DFT results

| formula | symmetry | case | theory | remark | mean electron mass [electron masses] |
|---|---|---|---|---|---|
| F8 Ge2 Zr1 | C2/m, No. 12 | - | HISS | doubtful | 1.40 |
| Cs1 Hg1 Li1 Se2 | I-4m2, No. 119 | - | GGA-PBEsol | - | 0.14 |
| F2 O3 Sr4 | C2/m, No. 12 | - | r²SCAN | - | 0.51 |
| K2 Mg1 Sn1 Te4 | I-42m, No. 121 | - | DFT-LDA | - | 0.29 |
| Zr3S5Te | P31m | - | rVV10 | - | 0.64 |
| Sr2Mo3WS12 | C2 | - | r²SCAN | - | 0.51 |
| Cl3 Li2 Tl1 | Immm, No. 71 | - | r²SCAN+SOC | - | 0.66 |
| Ag1 Bi1 Hg3 O6 | R-3c, No. 167 | - | SCAN+rVV10 | - | 0.63 |
| Be1 S2 Se2 Zn3 | Cmm2, No. 35 | - | GGA-PBEsol | - | 0.19 |
| Ag1 Au1 Ba1 F12 | Pmm2, No. 25 | - | mBEEF | - | 1.81 |
| F8 Sn2 Zr1 | C2/m, No. 12 | 2D sheet, thickness 1 layer | HISS | - | 1.22 |
| ordered GaSe0.75S0.25 | Cm, No. 8 | 2D sheet, thickness 1 layer | rev-vdW-DF2 | - | 0.18 |
| O4 Si1 Zn2 | I-42m, No. 121 | - | BEEF-vdW | - | 0.36 |
| Li2CuSbS4 | Pc | - | r²SCAN | - | 0.42 |
| ordered In0.2Al0.8As0.8Sb0.2 | Cm, No. 8 | - | r²SCAN | - | 0.11 |
| Br2 O4 Pb2 Sn1 Te1 | Amm2, No. 38 | - | r²SCAN | - | 0.34 |
| La2OSe2 | Cmcm | - | r²SCAN | - | 0.57 |
| Ba2 Ca1 S3 | Immm, No. 71 | - | GGA-PBEsol | doubtful | 0.42 |
| O8 Pb5 Sr3 | Cm, No. 8 | - | r²SCAN+rVV10 | - | 0.38 |
| MnS6F2 | C2/m | - | DFT-LDA | not the ground state | 0.95 |
| Ge6 Mg1 N6 O6 Pb2 | R-3, No. 148 | - | GGA-PBEsol | - | 1.35 |
| Ga2Se3 | C2/m | sheet, 2 layers | r²SCAN+D3(BJ) | - | 0.21 |
| Ca1 Li4 Sb2 | R-3m, No. 166 | - | TASK | - | 0.41 |
| SrFe2O6 | P-31m | - | r²SCAN | doubtful | 1.76 |
| Cd3Zn2Se2Te3 | Imm2 | - | r²SCAN | - | 0.10 |
| O4 Sn1 Ti1 | I4_1md, No. 109 | - | revTPSS | - | 0.96 |
| Cl3 Tl1 Zn1 | C2/m, No. 12 | - | GGA-PBEsol | - | 0.60 |
| 2H-SnS2 | - | - | rev-vdW-DF2 | - | 0.39 |
| YS2 | P21/c | - | TM | doubtful: the gap is so narrow that the bands may be inverted | 0.37 |
| S3 Se1 Sn1 Ti1 | Pm, No. 6 | - | rVV10 | doubtful: the gap is so narrow that the bands may be inverted | 0.84 |
| ordered InTe0.25Se0.375S0.375 | Cm, No. 8 | - | HISS | - | 0.15 |
| Ba1 Mg1 S2 | Pmmn, No. 59 | - | r²SCAN+D4+SOC | - | 0.49 |